First-principles data

sinoite (disilicon dinitride oxide), interstitial Pd (Pd_i)
functional: HSE06
dNN(Pd–N) at q = +2: 2.07 Å
dNN(Pd–N) at q = +1: 2.27 Å
dNN(Pd–N) at q = 0: 2.45 Å
dNN(Pd–Si) at q = -2: 2.28 Å

gallium mononitride, Pd replacing Ga (Pd_Ga)
functional: HSE06
dNN(Pd–N) at q = -1: 2.13 Å
distance of the Pd atom from the lattice site, charge -1: 0.15 Å
dNN(Pd–N) at q = -2: 2.13 Å
distance of the Pd atom from the lattice site, charge -2: 0.38 Å

α-trisilicon tetranitride, Pd replacing Si (Pd_Si), substitutional on Wyckoff letter c (multiplicity 6), nitrogen coordination number 4, mean neighbour distance 1.74 Å
functional: HSE06
dNN(Pd–N) at q = -2: 2.04 Å
distance of the Pd atom from the lattice site, charge -2: 0.29 Å
dNN(Pd–N) at q = -3: 2.02 Å
distance of the Pd atom from the lattice site, charge -3: 0.51 Å
dNN(Pd–N) at q = -4: 2.06 Å
distance of the Pd atom from the lattice site, charge -4: 0.69 Å

h-boron nitride (P63/mmc, no. 194), interstitial Pd (Pd_i)
functional: HSE06
dNN(Pd–N) at q = +2: 2.33 Å
dNN(Pd–N) at q = +1: 2.12 Å
dNN(Pd–B) at q = 0: 2.12 Å
dNN(Pd–B) at q = -2: 2.14 Å